Computed values

According to HSE06, Cd$_3$Zn$_2$Se$_3$STe (Cm) (+2% uniaxial deformation along [010]) has a longest Cd bond length in the first coordination shell of 2.812 Å and an average strain perpendicular to the loading direction of -0.624 %.
At the HSE06 level, MgCdSn$_2$P$_2$As$_2$ (P1) shows a longest Cd bond length in the first coordination shell of 2.671 Å.
According to r2SCAN, MgCd$_3$SeTe$_3$ (Pmm2) (+2% uniaxial deformation along [010]) has a longest Cd bond length in the first coordination shell of 2.835 Å and an average strain perpendicular to the loading direction of -0.728 %.
At the r2SCAN level, CdSiPBi (I2$_1$2$_1$2$_1$) shows a longest Cd bond length in the first coordination shell of 2.849 Å.
According to HSE06, PbCd$_3$S$_4$ (Cm) (ε$_{biax}$ = +3% in the (100) plane) has a longest Cd bond length in the first coordination shell of 2.650 Å.
According to HSE06, CdHgZn$_2$Te$_4$ (Cm) (-1% uniaxial deformation along [100]) has a longest Cd bond length in the first coordination shell of 2.834 Å and an average strain perpendicular to the loading direction of 0.261 %.
According to HSE06, MgCd2S2Se (Imm2) has a longest Cd bond length in the first coordination shell of 2.638 Å.
According to HSE06, Zn$_2$CdHgS$_3$Se (Pm) (ε$_{biax}$ = +2.4% in the (001) plane) has a longest Cd bond length in the first coordination shell of 2.590 Å and an out-of-plane strain ε$_⊥$ for the (001) orientation of -2.181 %.
At the r2SCAN level, Mg$_2$Cd$_3$S$_5$ (Imm2) (ε$_{biax}$ = +1% in the (100) plane) shows a longest Cd bond length in the first coordination shell of 2.562 Å and an out-of-plane strain ε$_⊥$ for the (100) orientation of -0.950 %.
According to r2SCAN, H$_2$CdO$_2$ (Cm) (ε$_{biax}$ = +2% in the (001) plane) has a longest Cd bond length in the first coordination shell of 2.430 Å and an out-of-plane strain ε$_⊥$ for the (001) orientation of -2.546 %.
According to r2SCAN, Cd$_2$Ag$_3$ (Immm) (-3% uniaxial deformation along [001]) has a longest Cd bond length in the first coordination shell of 2.995 Å and an average strain perpendicular to the loading direction of 1.143 %.
At the HSE06 level, Cs$_2$K$_2$Cd$_4$AsP$_3$ (Cm) (at a pressure of 2 GPa) shows a longest Cd bond length in the first coordination shell of 2.593 Å and a volumetric change of -6.499 %.
According to r²SCAN+D3(BJ), CdSn3O4 (Amm2) has a longest Cd bond length in the first coordination shell of 2.266 Å.
According to HSE06, Cu2CdSiSSe3 (Cm) (+0.8% uniaxial strain along [100]) has a longest Cd bond length in the first coordination shell of 2.681 Å and an average strain perpendicular to the loading direction of -0.281 %.
At the r2SCAN level, MgCd$_5$S$_6$ (Cm) (ε$_{biax}$ = -1.2% in the (010) plane) shows a longest Cd bond length in the first coordination shell of 2.545 Å and an out-of-plane strain ε$_⊥$ for the (010) orientation of 1.238 %.
At the HSE06 level, CdGaAlSSe$_3$ (P1) (ε$_{biax}$ = -2% in the (001) plane) shows a longest Cd bond length in the first coordination shell of 2.640 Å and an out-of-plane strain ε$_⊥$ for the (001) orientation of 2.172 %.
According to HSE06, Sr$_2$CdAsSb (Cmc2$_1$) (ε$_{biax}$ = +0.5% in the (010) plane) has a longest Cd bond length in the first coordination shell of 3.010 Å and an out-of-plane strain ε$_⊥$ for the (010) orientation of -0.361 %.
At the HSE06 level, CuCdAlS$_3$ (Cm) (ε$_{biax}$ = -1% in the (001) plane) shows a longest Cd bond length in the first coordination shell of 2.582 Å and an out-of-plane strain ε$_⊥$ for the (001) orientation of 1.079 %.
At the r2SCAN level, Pb$_3$CdTe$_4$ (Pmmm) shows a longest Cd bond length in the first coordination shell of 3.238 Å.
According to HSE06, Ca2Cd3Se4Te (Cm) (+2.25% uniaxial strain along [100]) has a longest Cd bond length in the first coordination shell of 3.120 Å and an average strain perpendicular to the loading direction of -0.598 %.
At the r2SCAN level, CdZn$_7$Se$_2$Te$_6$ (Pmm2) (ε$_{biax}$ = -1.6% in the (010) plane) shows a longest Cd bond length in the first coordination shell of 2.769 Å and an out-of-plane strain ε$_⊥$ for the (010) orientation of 1.239 %.
At the HSE06 level, MgCd2Zn2S5 (Imm2) shows a longest Cd bond length in the first coordination shell of 2.532 Å.
According to r2SCAN, MgCd$_4$S$_2$Se$_3$ (Imm2) (ε$_{biax}$ = +3% in the (001) plane) has a longest Cd bond length in the first coordination shell of 2.660 Å and an out-of-plane strain ε$_⊥$ for the (001) orientation of -4.680 %.
According to r2SCAN, ZnCd$_2$C$_3$N$_6$ (C2/m) (ε$_{biax}$ = +2% in the (010) plane) has a longest Cd bond length in the first coordination shell of 2.420 Å and an out-of-plane strain ε$_⊥$ for the (010) orientation of -1.954 %.